With r²SCAN, we obtain for the trigonal Hg₆Pd₂S₆Ta₃(0001) surface [P321] a surface energy of 0.18 J/m². Calculations on rhombohedral BaLa₂Rh [R3m] with r²SCAN yield a volume of 40.1 Å³ per atom. With r²SCAN, we obtain for rhombohedral Ca₂GaIr₃ [R3̄m] a net moment of 0.00 μB per atom. Calculations on orthorhombic BeLi₂Pd₂ [Immm] with r²SCAN yield a volume of 14.2 Å³ per atom. Calculations on CsZr3Ta6N12 [P-31m] with r²SCAN yield an energy of formation of -1.19 eV per atom. Calculations on orthorhombic CuPt₂Si [Pnma] with r²SCAN yield a net moment of 0.00 μB per atom. With r²SCAN, we obtain for orthorhombic AsNa₆O₆Sb [Fmm2] an energy of formation of -1.71 eV per atom. Calculations on monoclinic O₂Si [C2/m] (no spin) with r²SCAN+rVV10 yield a theoretical band gap of 6.12 eV. Experiment gives O2Si (phase not stated) a band gap of 9.0 eV (300 K). Calculations on tetragonal AuO₂₇Zn₂₆ [I4/mmm] with r²SCANh yield a volume of 9.8 Å³ per atom. With HSE06+D3, we obtain for rhombohedral AlAsTeZn [R3m] a net moment of 0.00 μB per atom. Calculations on calcite-type CMgO₃ with r²SCAN+rVV10 yield an energy of formation of -2.26 eV per atom. Experiment gives CMgO3 (R-3c) a formation enthalpy of -1095.8 kJ/mol (magnesite, 298.15 K). Calculations on InRh(BO3)2 [R-3] with r²SCAN yield a theoretical band gap of 2.48 eV.